Calculated properties

Crystal, Case, Method, Remark, Result
free-standing (112) slab of tetragonal (P42/nmc) HfO2 with 8 cation layers, "hkl in the 3.6 × 3.6 × 5.2 Å cell setting, 5 H2O/36 Å² adsorbed on each face", one-shot HSE06 on r2SCAN+rVV10 orbitals and geometries, "the same calculation in r2SCAN+rVV10 missed its lab check; the film left that phase as it relaxed, and what it became depends on the search", [E(slab + n H2O) − E(bare slab) − n E(H2O)]/n -1.210 eV
free-standing (011) slab of polar orthorhombic (Pca21) Hf0.5Zr0.5O2 with 8 cation layers, "polar c axis, layer-by-layer Hf/Zr ordering, 1 adsorbed NH3 per face per 37 Å² surface unit cell", r2SCAN+rVV10, "not checked against measurements; includes the effect of the field from its faces' net charge; it may have no barrier to the lower form; rough, as the bare film leaves this phase; only metastable", [E(slab + n NH3) − E(bare slab) − n E(NH3)]/n -0.587 eV
free-standing (011) slab of polar orthorhombic (Pca21) ZrO2 with 4 cation layers, "polar c axis, F⁻ adsorption on the positive face and F-for-O substitution on the negative face, 1 of each per 38 Å² surface cell", r2SCAN on r2SCAN+rVV10 geometries, "not checked against measurements; rough, as the bare film leaves this phase", "reaction energy per pair of surface charges added to the bare film, consuming HF and releasing H2O (negative = favorable) -1.774 eV"